Simulation summary

| Compound | Symmetry | System | Functional | Remark | Result |
|---|---|---|---|---|---|
| CaPbZr2O6 | P4/mmm | - | r2SCAN meta-GGA | doubtful | hole eff. mass (directional harmonic avg.) 1.828 m_0 |
| AlB2N3 | Fmm2 | - | rVV10 | - | hole eff. mass (directional harmonic avg.) 1.156 m_0 |
| SrPbTi2O6 | P4/mmm | (001) plane strained biaxially by -0.75% | revTPSS | doubtful | hole eff. mass (directional harmonic avg.) 1.383 m_0 |
| BaSrHf2O6 | P4/mmm | (110) plane strained biaxially by +3% | DFT (PBEsol) | doubtful | hole eff. mass (directional harmonic avg.) 1.232 m_0; E(ε) − E(0) 24.58 meV/atom |
| thortveitite-type Ca2As2O7 | C2/m | - | DFT (PBE) | doubtful | hole eff. mass (directional harmonic avg.) 2.982 m_0 |
| PbMgS2 | R3m | pressurized to 1.5 GPa | rev-vdW-DF2 | - | hole eff. mass (directional harmonic avg.) 0.723 m_0 |
| WCr3O12 | Pm | - | rVV10 | - | hole eff. mass (directional harmonic avg.) 2.292 m_0 |
| MoWS4 | - | sheet, +1.5% uniaxial strain in its plane, at right angles to a shortest lattice vector | LAK | - | hole eff. mass (directional harmonic avg.) 2.454 m_0 |
| cubic strontium zirconium trioxide | Pm-3m | +3% equibiaxial strain in (111), other strain components zero | WC | - | hole eff. mass (directional harmonic avg.) 1.299 m_0; E(ε) − E(0) 28.13 meV/atom; average in-plane stress (σxx + σyy)/2 (tensile > 0) 9.884 GPa |
| La4MgOS6 | P63mc | +3% strain along [0001], no Poisson relaxation | r2SCAN meta-GGA | - | hole eff. mass (directional harmonic avg.) 0.832 m_0 |
| Ag3LiZn2S4 | Imm2 | at 5 GPa | RPBE | doubtful: the gap is so narrow that the bands may be inverted | hole eff. mass (directional harmonic avg.) 0.498 m_0 |
| Y2TaNbO8 | C2 | (001) plane strained biaxially by +2% | DFT (PBEsol) | - | hole eff. mass (directional harmonic avg.) 1.808 m_0; E(ε) − E(0) 6.323 meV/atom; average in-plane stress (σxx + σyy)/2 (tensile > 0) 4.200 GPa |